Calculated properties

Formula	Space group	System	Theory	Result
3R-CaSi2	-	-	DFT-PBEsol	density of states within about 0.2 eV of the Fermi level 0.251 states/eV per atom; mean Fermi velocity 4.099 10⁵ m/s; Drude plasma energy (mean over directions) 2.457 eV; Drude plasma energy (in the basal plane) 2.181 eV; Drude plasma energy (along c) 2.932 eV; resistivity times mean free path, ρλ (mean over directions) 36.72 10⁻¹⁶ Ω m²
TiMoHfC	P63mc	-	DFT (LDA)	density of states within about 0.2 eV of the Fermi level 1.132 states/eV per atom
CuZn	Fd-3m	-	DFT (LDA)	density of states within about 0.2 eV of the Fermi level 0.238 states/eV per atom; mean Fermi velocity 13.26 10⁵ m/s
ZrNb2C3	P-3m1	on the lattice of TaNb2C3	DFT (LDA)	density of states within about 0.2 eV of the Fermi level 0.304 states/eV per atom
LaIn	Pm-3m	on the lattice of YIn	WC	density of states within about 0.2 eV of the Fermi level 0.731 states/eV per atom; mean Fermi velocity 3.085 10⁵ m/s
heazlewoodite (Ni3S2)	-	-	DFT-PBEsol	density of states within about 0.2 eV of the Fermi level 0.385 states/eV per atom; shear modulus (Hill average) 62.04 GPa; Young's modulus (Hill average) 163.3 GPa; elastic constant C11 244.2 GPa; elastic constant C12 135.4 GPa; elastic constant C13 84.25 GPa
half-Heusler MgPtSb	F-43m	-	revTPSS	density of states within about 0.2 eV of the Fermi level 0.405 states/eV per atom; mean Fermi velocity 8.272 10⁵ m/s
HfNi2Si2	I4/mmm	-	rSCAN	density of states within about 0.2 eV of the Fermi level 0.484 states/eV per atom